Calculated properties

Q: What does rev-vdW-DF2//r2SCAN+rVV10 give for the reaction O-SiH(NMe2)2* + O3 → O-SiH(NMe2)(NMeCH2-OOOH)* (oxidant's insertion; following O-H* + SiH(NMe2)3 → O-SiH(NMe2)2* + HNMe2; the grafted Si is bonded to one O of the surface) on α-cristobalite SiO2(101) surface with a single-silanol density of 4.9 nm⁻² (in-plane supercell area 1.63 nm²) (remark: not checked against measurements)?
A: The reaction energy from separated reactants to product is -1.99 eV and the energy of reaction from isolated reactants to product, at the best site identified is -2.27 eV.

Q: What does r2SCAN ΔSCF on r2SCAN+rVV10 geometries give for a surface Hf atom (bonded to 6 O, and to O of the adsorbate; 1.3 Å below the adsorbate-free surface's top heavy atom; one of 2 alike) beside intact adsorbed HCOOH on bare monoclinic-phase HfO2 (-111) substrate (at a coverage of 0.76/nm²) (remark: its lab check passed, but had no case like this; its calibration, in a metal, may not carry over; at best metastable, as a reacted form is lower; less sure for a transition metal in a compound)?
A: The EB(Hf 4f7/2) (adsorbate-free surface E_vac = 0, calibrated to one experimental line) is 21.62 eV.

Task: estimate the r2SCAN+rVV10 result for HfBr4 on an a-Si3N4 slab with 4.3 NH2 and 4.3 NH per nm² (coverage 0.86 per nm², reacted: split into HfBr3 (on N) and Br (on Si), 1 Br-Hf bond opened) (remark: not checked against measurements; one small patch, and a learned potential made the glass; the surface is metastable, as it has a lower form; other products may be lower).
Answer: E_ads for reactive adsorption from the gas phase (negative if exothermic) -2.29 eV

Q: What does ωB97M-V/SMD//B3LYP-D4 with no outer waters give for the aqueous equilibrium [Cd(H2O)7]²⁺ + C2H8N2 ⇌ [Cd(C2H8N2)(H2O)4]²⁺ + 3 H2O (ligand, in any protonation state: ethylenediamine) (remark: this method missed its lab check; the method's mean absolute error on like measurements is 8.1 log units)?
A: The log₁₀ K_bind (25 °C) is 11.8 and the standard-state reaction Gibbs free energy (25 °C) is -67.6 kJ/mol.

Task: estimate the r2SCAN with semicore states result for a Zn atom (bonded to 4 O at 1.89 to 1.99 Å) in amorphous InGaZnO4 of low density (5.53 g/cm³) (defect-free, quenched sample 6) (remark: such values missed their lab check; a learned potential made the glass).
Answer: ⁶⁷Zn NMR quadrupolar coupling parameter C_Q 31.1 MHz

Q: What does HSE06 on r2SCAN geometries give for an O atom (bonded to 1 In and 3 Zn; 3.20 Å from the defect) at interstitial H (charge +1; as a hydroxyl; nearest metals Zn at 2.5 Å, In at 2.6 Å, Ga at 2.7 Å, In at 2.8 Å and Zn at 2.9 Å) in amorphous InGaZnO_x (In/Ga/Zn molar ratio 1/1/4) (remark: such values missed their lab check; a learned potential made the glass)?
A: The ¹⁷O quadrupole coupling C_Q (eQV_zz/h) is 2.85 MHz.

Task: estimate the dielectric-dependent range-separated hybrid r2SCAN result for interstitial Ni inside the layer in free-standing monolayer 2H-WSe2.
Answer: most stable charge state for EF at midgap 0.00 e, maximum stable defect charge q_max 0.00 e and most negative thermodynamically stable charge -1 e

Q: What does r2SCAN+rVV10 give for an F atom (bonded to C; one of 3 alike) of intact adsorbed CF3COOH on bare CoSi2(111) slab whose topmost trilayer is Si–Co–Si (at a coverage of 0.91/nm²) (remark: at best metastable, as a reacted form is lower)?
A: The bond length d(F-C) is 1.33 angstrom and the vertical position with respect to the top non-H surface atom prior to adsorption is 3.1 angstrom.

Task: estimate the PBEsol on r2SCAN geometries result for vacancy-assisted ruthenium migration in Mo (Im-3m) (occupying the Mo lattice site, associated with a missing Mo atom) (remark: the same calculation in r2SCAN missed its lab check on differences between solutes).
Answer: activation energy of diffusion with equilibrium vacancies 3.73 eV and Ea for diffusion at constant cv 0.74 eV

Q: What does r2SCAN+rVV10 give for the reaction O-H* + Hf(NEt2)4 → O-Hf(NEt2)3* + HNEt2 (first ligand exchange) on hydroxylated α-Al2O3(0001), with 15.3 bridging OH per nm² (1.37 nm² cell)?
A: The zero-point correction to Ea from the adsorbed state is -0.10 eV, the zero-point vibrational energy (ZPVE) correction to the TS energy, relative to the separated reactants is -0.10 eV and the zero-point vibrational energy (ZPVE) correction to the adsorption energy of the reactant before it reacts is 0.00 eV.

Task: estimate the r2SCAN-D4/SMD//B3LYP-D4 with 12 explicit outer waters result for the aqueous equilibrium [Cu(H2O)6]²⁺ + C2H2N3⁻ ⇌ [Cu(C2H2N3)(H2O)5]⁺ + H2O (ligand, in any protonation state: 1,2,4-triazole) (remark: the same calculation in ωB97M-V/SMD missed its lab check; the method's mean absolute error on like measurements is 1.9 log units).
Answer: log₁₀ K_bind (25 °C) 9.0

Task: estimate the PBEsol (partly with r2SCAN force constants) + T-matrix and Boltzmann transport result for Li_i in InP (net charge +1 per defect, number density 1 x 10^20/cm^3, scattering by free charge carriers excluded) (remark: the same calculation in r2SCAN missed its lab check on dopants that give free carriers; the defect's scattering is probably a little low).
Answer: κph at T = 200 K 53.1 W m-1 K-1, κph at T = 400 K 25.2 W m-1 K-1 and κph at T = 600 K 15.4 W m-1 K-1

Task: estimate the r2SCAN result for a nearest-neighbor C_i–F_i pair in Si (ground-state configuration in each charge state).
Answer: minimum principal component of the elastic dipole tensor for q = 0 (positive = expansive) 1.0 eV, intermediate eigenvalue of the elastic dipole tensor in charge state 0 (positive for lattice expansion) 9.2 eV and largest eigenvalue of the defect force-dipole tensor at charge 0 (positive when the defect expands the lattice) 18.8 eV

Q: What does ωB97X-D3(BJ) give for the protolysis reaction MoF6(g) + (CH3)2NNH2(g) → Mo(CH3N(CH3)NH)F5(g) + HF(g)?
A: The reaction entropy change ΔS at 298 K and a pressure of 1 bar is -24.0 J/(mol K) and the zero-point vibrational energy contribution to the heat of reaction is -5.0 kJ/mol.

Q: What does B2GP-PLYP-D3(BJ)//ωB97X-D3(BJ) give for the gas-phase dissociative electron attachment e⁻ + HfCp2 → HfCp⁻ + Cp (remark: not checked against measurements; a ground state's spin is unsure; spin-contaminated)?
A: The thermochemical threshold at 0 K is 4.48 eV.

Task: estimate the r2SCAN result for a freestanding 0.74 nm (111) film of NiAl (Pm-3m) (9 atomic layers, Al-terminated on both sides, ordered O adlayer of 7.1 atoms/nm² on the top surface).
Answer: optimized spacing between layers 1 and 2, counted from the top surface 0.983 angstrom, optimized spacing between layers 2 and 3, counted from the top surface 0.494 angstrom and optimized spacing between layers 3 and 4, counted from the top surface 0.932 angstrom